Calculated properties

α-Al2O3 [R-3c], Si on Al's site, net spin 1 μB at charge 0 and 0 μB at charge -1, in a metastable form at charge -1 | HSE06 (remark: one charge is never the lowest (negative U); such values missed their lab check) | 0 K emission peak width (FWHM) for capture of a VBM hole by the -1 charge state 0.86 eV
SiH2I2* ⟶ SiH2I* + I* on a 5.1 nm⁻² F-precovered, Si-terminated IrSi(011) surface (b < a < c), surface cell area 1.57 nm² | optB88-vdW//rev-vdW-DF2 (remark: the same calculation in rev-vdW-DF2 missed its lab check on clean surfaces' barriers; any barrier to entering the layer is left out) | saddle-point energy with respect to the gaseous reactant -0.37 eV
Cu(111) (clean surface), surface Cu atom (bonded to 9 Cu, and to Al of the adsorbate; level with the adsorbate-free surface's top heavy atom; one of 2 alike) beside the adsorbed product of the step AlCl3 → AlCl2* + Cl*, θ = 1.14 nm⁻² | r2SCAN on r2SCAN+rVV10 geometries (remark: the product may have lower forms) | Bader atomic charge q(Cu) in the electronic ground state -0.37 e | Bader charge on Cu in the core-hole state, including the charge of the hole 0.15 e
(100)-oriented CoO with a clean surface, reaction Co* + Ga(CH3)3(g) → [1 Ga in Co's place, with 1 CH3 adsorbed]* + Co(CH3)2(g) at a top Co atom (originally bonded to 5 O), 1.42 nm² surface cell | HSE06-D3(BJ)//r2SCAN+rVV10 (remark: not checked against measurements) | energy of reaction for the conversion 1.59 eV
reaction Rh(EtCp)(CO)2* → Rh(cyclo[C(CHCH3)CHCHCHCH])(CO)2* + H* on Rh(111) precovered with 10.2 H per nm², surface cell area 1.57 nm² | harmonic transition-state theory on optB88-vdW//rev-vdW-DF2 (remark: the same calculation in rev-vdW-DF2 missed its lab check on clean surfaces' barriers; may be too fast, as any rise to the separated fragments isn't counted) | log10(k_1/s⁻¹), forward step, T = 200 °C 7.5 | log10(k_1/s⁻¹), forward step, T = 300 °C 8.4 | log10(k_1/s⁻¹), forward step, T = 400 °C 9.0 | log10(reaction probability per collision from the gas) at 300 °C, site blocking by the layer ignored 0.0
the gas-phase dissociative ionization e⁻ + Zr(OMe)4(NCMe) → Zr(OMe)4⁺ + MeCN + 2 e⁻, NCMe: acetonitrile | r2SCAN-D4//ωB97X-D3(BJ) (remark: not checked against measurements) | thermodynamic threshold (T = 0 K) 8.97 eV
W monomer on a monolayer of Pt strained pseudomorphically to Ir(111) | RPBE (remark: the same calculation in r2SCAN+rVV10 missed its lab check on metal adatoms; the added element's arrangement is assumed) | adatom adsorption energy, E_ads = E(slab+atom) − E(slab) − E(atom) -4.279 eV
C on O's site near the interface of amorphous Al2O3 on β-Ga2O3(-201), 3.4 Å inside β-phase Ga2O3 from interface #1 | HISS (remark: one site in one model; a metastable level in HSE06; includes a wider rearrangement of the stack; an unsure charge correction; its depth differs with its charge; the same calculation in HSE06 missed its lab check) | Fermi-level position of the +4/+3 charge-state crossover above the β-Ga2O3 VBM 3.68 eV
clean β-Ga2O3(010) surface, F atom (in C4F5; bonded to C; F-C 1.39 Å; one of 4 alike) of reacted hexafluorobutadiene (split into F (on Ga) and C4F5 (on Ga and O)), θ = 0.73 nm⁻² | r2SCAN ΔSCF on r2SCAN+rVV10 geometries (remark: not checked against measurements; the surface is metastable, as it has a lower form; other products may be lower) | core-level F 1s binding-energy shift (relative to F bonded to C in gaseous C4F6, a weighted mean over 6 such atoms) -2.42 eV | initial-state part of the F 1s shift (relative to F bonded to C in gaseous C4F6, a weighted mean over 6 such atoms) -1.03 eV | final-state (screening) part of the F 1s shift (relative to F bonded to C in gaseous C4F6, a weighted mean over 6 such atoms) -1.39 eV
indium aluminum arsenide InAl3As4 [P-43m], point defect Au_{Al}, ordered alloy | r2SCAN with HSE06 band edges (remark: such peaks were too low in GaN) | luminescence band maximum for radiative capture of a hole by the defect with charge -2 1.10 eV
unpassivated (110) face of rutile-structured GeO2, ordered monolayer of the thiol C18H38S (R-SH → RS* + H*, R = octadecyl, H* on a surface anion), areal density 4.2 nm⁻², 3-molecule supercell | r2SCAN+rVV10 on rev-vdW-DF2 geometries (remark: not checked against measurements; sensitive to the slab's thickness; not every molecule is bonded to the surface; protons moved, so the layer isn't quite the equation's product) | reaction energy per molecule relative to the uncoated surface and gas-phase molecules (negative = favorable) -2.64 eV
Zn-substituted Pbca Hf0.5Zr0.5O2 (antipolar orthorhombic), Zn/(all cations) = 3.12%, compensating O vacancy site fraction = 1.56%, lattice-matched to the polar phase's (111) plane under -2% biaxial strain, own minimum-energy orientation, cation disorder from a single Zr16Hf15ZnO63 SQS | HSE06 on r2SCAN+rVV10 geometries (remark: not checked against measurements) | computed bandgap energy (counting any defect levels) 5.36 eV
hydroxylated monoclinic HfO2(-111), with 2.3 terminal OH and 2.3 bridging OH per nm², reaction O-H* + SiMe3(NHSiMe3) → O-SiMe3* + SiMe3(NH2) (first ligand exchange), 1.31 nm² cell | rev-vdW-DF2//r2SCAN+rVV10 (remark: r2SCAN+rVV10 missed its lab check on barriers; a higher saddle may lie on the way; a more strongly bound state lies off this path; other bonds change too; the barrier may be largely the molecule's release from another site) | energy barrier measured from the adsorbed state 0.67 eV
GaN (gallium(III) nitride), Cd_{Ga}–S_{N}, charge 0, Cs symmetry, local vibrational mode: the highest of 3, in a phonon gap | r2SCAN (remark: its lab check passed, but had no case like this) | harmonic isotope shift for ³²S → ³⁴S at the S atom of the defect -9.5 cm^-1
Mo(110) (clean), band of the C-O stretch of O bonded to C and Mo (one mode per cell) at the reacting site after the step W(CO)6 → W(CO)5* + CO*, cell area 1.1 nm² | PBEsol (remark: such values missed their lab check in r2SCAN+rVV10; the product may have lower forms) | wave number (harmonic) 1241 cm^-1
Si dangling bond (backed by two Si and one Ge) with B in place of the Si near the interface of HfO2/SiO2 on Si0.75Ge0.25(001) strained to Si, 0.5 Å into Si0.75Ge0.25 from interface 1 (top (001) face of Si0.75Ge0.25, in contact with SiO2) | r2SCAN (remark: one site in one model; not checked against measurements) | passivation reaction energy (negative if exothermic) exchanging atoms with α-rhombohedral B and Si (Fermi level at mid-gap of Si0.75Ge0.25) 0.75 eV
amorphous indium gallium zinc oxide with an atomic ratio of In:Ga:Zn = 4:1:1, O atom (neighbours In at 2.04 Å (which has 5 O), In at 2.10 Å (5 O), In at 2.11 Å (5 O), In at 2.44 Å (7 O)), sample from quench run 7, no defects, structurally rearranged to lower energy, line broadening of 1 eV, absolute energy scale set by the measured peak of ZnO | LAK with a full core hole on r2SCAN geometries (remark: not checked against measurements; a learned potential made the glass) | O K-edge absorption intensity at the top of peak 1 of 2 (as a cross section) 1.05 Mb | σ_peak (O K-edge, 2nd of 2 peaks) 0.77 Mb
Y-doped ferroelectric HfO2 (Pca21, 12.5% cation substitution, 3.12% of O sites vacant for charge compensation) with dopants filling adjacent (001) cation planes one after another, stress-free Hf28Y4O62 supercell, uniform polarization switching through the Pbcm phase, oxygen passing through the cation planes | r2SCAN+rVV10 (remark: a more distorted form of the stress-free polar phase is lower; includes an atom's hop to another site) | saddle-point volume per cation site 33.22 Å³ | computed bandgap energy (at the transition state) 3.88 eV
amorphous gallium-zinc oxide (5:1 Ga:Zn), O atom (bonded to 3 Ga at 1.80 to 2.05 Å), quenched structure 3, no defects | r2SCAN with semicore states (remark: such values missed their lab check; a learned potential made the glass) | nuclear quadrupole coupling constant C_Q of ¹⁷O 4.65 MHz
glassy GeS2, reaction Ge-S + NH3 → Ge-NH2 + H-S of one molecule with one Ge-S bond, single typical site: bond length 2.23 Å, Ge under attack with 4 S neighbors, departing S with 2 Ge neighbors and a bond angle of 109° | r2SCAN+rVV10 (remark: this method missed its lab check on reaction energies; a learned potential made the glass; other bonds change too) | reaction energy ΔE referenced to the isolated molecule and the bare glass, negative if favorable 0.48 eV
Si0.5Ge0.5(100)-p(2×2) (clean, asymmetric-dimer model), surface Si atom (bonded to Si and 2 Ge, and to N of the adsorbate; 0.4 Å below the adsorbate-free surface's top heavy atom) beside intact adsorbed SiMe2(NMe2)2, θ = 0.82 nm⁻² | PBEsol ΔSCF on r2SCAN+rVV10 geometries (remark: its lab check passed, but had no case like this; one random arrangement of the alloy; at best metastable, as a reacted form is lower) | E_B(Si 2p3/2) (adsorbate-free surface E_vac = 0, calibrated to one experimental line) 104.91 eV | Si 2p3/2 binding energy shift relative to the substrate peak 0.61 eV
4H-carborundum, Ge_{Si}–v_{Si}, hh configuration (hexagonal Si site + hexagonal Si site), total magnetic moment 3 μB for q = -1 and 2 μB for q = -2, metastable configuration for q = -2 | DD-r2SCAN (remark: the spin is unsure; the pair isn't bound at some charges) | (-/2-) CTL above the VBM 2.66 eV | (-/2-) CTL below the CBM 0.84 eV
amorphous indium gallium zinc oxide with an atomic ratio of In:Ga:Zn = 3:1:2, Ga atom (bonded to 4 O; 3.15 Å from the defect) at an O vacancy (charge +2; the missing O was bonded to 2 In and 1 Zn; nearest metals Zn at 2.2 Å, In at 2.6 Å, In at 2.6 Å, Zn at 2.9 Å and In at 3.1 Å) | r2SCAN (remark: not checked against measurements; a learned potential made the glass; without the cell's charged background, about 0.2 eV higher per unit of positive charge; with the core hole its sign may differ) | Ga 1s BE shift (initial state only) vs. mean Ga BE of the defect-free film 0.08 eV | initial-state Ga 1s core-level shift (CLS) from the same atom's binding energy in the pristine structure 0.09 eV
alpha-quartz SiO2 [P3221], Ga on Si's site next to interstitial Cu, in its lowest form at each charge | DD-r2SCAN (remark: the supercell may bias an open shell's anisotropy; not checked against measurements) | lowest of the three principal elastic dipole components, charge +1, Fermi level pinned to the VBM (positive = lattice dilation) -0.9 eV | elastic dipole tensor, middle principal component, q = +1, E_F at VBM, positive if the defect expands the lattice 1.9 eV | largest principal value of the elastic dipole tensor in charge state +1 with the Fermi level at the VBM (positive for lattice expansion) 8.8 eV